DFT-r2SCAN predicts that silicon dioxide (P2_1, no. 4) (+1.5% [100]/[010] shear strain) has a hole eff. mass (directional harmonic avg.) of 2.700 mₑ, an elastic strain energy of 0.310 meV/atom and a shear stress τ of 0.406 GPa.